According to HSE06 on r²SCAN geometries, an O atom (bonded to 1 In, 2 Ga and 1 Zn at 1.83 to 2.29 Å) in low-density a-InGaZnO₄ (ρ = 5.24 g/cm³) (defect-free quenched configuration #3) (remark: such values missed their lab check; a learned potential made the glass) has a ¹⁷O quadrupole coupling constant (C_Q) of -3.59 MHz.
At the r2SCAN meta-GGA level, an O atom (of a hydroxyl; neighbours Zn at 1.94 Å (which has 4 O), In at 2.15 Å (5 O); H at 0.971 Å; 0.97 Å from the defect) at an O vacancy holding two H (charge +2; as one H on metal and a hydroxyl; the missing O was bonded to 1 In, 1 Ga and 2 Zn; nearest metals Ga at 1.8 Å, Zn at 2.1 Å, In at 2.5 Å, Zn at 2.9 Å and Zn at 3.5 Å) in a-InGaZnO (In:Ga:Zn = 4:2:3) (remark: such values missed their lab check; a learned potential made the glass) shows a ¹⁷O quadrupole coupling constant (C_Q) of -6.10 MHz and an electric field gradient asymmetry parameter of 0.51.
At the HSE06 on r²SCAN geometries level, an O atom (bonded to 2 In, 1 Ga and 1 Zn; 3.45 Å from the defect) at interstitial H (charge +1; as a hydroxyl; nearest metals Ga at 2.3 Å, Ga at 2.3 Å, Zn at 2.7 Å, In at 2.8 Å and Zn at 3.0 Å) in a-InGaZnO (In:Ga:Zn = 2:1:2) (remark: such values missed their lab check; a learned potential made the glass) shows a ¹⁷O quadrupole coupling constant (C_Q) of 3.41 MHz.
At the LAK on r²SCAN geometries level, an O atom (bonded to 3 In; 2.98 Å from the defect) at interstitial H (charge -1; as a hydroxyl; nearest metals In at 2.6 Å, In at 2.6 Å, In at 3.2 Å, Ga at 3.3 Å and Zn at 3.7 Å) in a-InGaZnO (In:Ga:Zn = 3:1:1) (remark: such values missed their lab check; a learned potential made the glass; metals trap two of the electrons, and in HSE06 such forms are almost never as stable as charge +1) shows a ¹⁷O quadrupole coupling constant (C_Q) of 4.72 MHz.
According to LAK on r²SCAN geometries, an O atom (bonded to 4 In; to 3 In without the defect; 2.77 Å from the defect) at interstitial H (charge -1; as H on metal; nearest metals In at 1.9 Å, Ga at 2.4 Å, In at 2.6 Å, Ga at 2.9 Å and In at 3.0 Å) in amorphous In-Ga mixed oxide with a molar In-to-Ga ratio of 2:1 (remark: such values missed their lab check; a learned potential made the glass; usually not the lowest form at this charge; the sign means little, as η is near 1) has a ¹⁷O quadrupole coupling constant (C_Q) of -2.66 MHz.